Computed values

With DD-PBE0 on HSE06 geometries, we obtain for substitutional Y on the Sn site (Y_Sn) in rutile tin(IV) oxide (P42/mnm) (charge +1, spin 1, about C2v symmetry, nucleus: Sn with 6 O at 2.00 to 2.16 Å, 2.16 Å from the atom with the most spin, mean of 2 alike) (remark: the isotropic part lacks core polarization) an isotropic ¹¹⁹Sn hyperfine coupling a of 62.2 MHz and an axial ¹¹⁹Sn hyperfine coupling b (A∥ = a + 2b) of 2.32 MHz.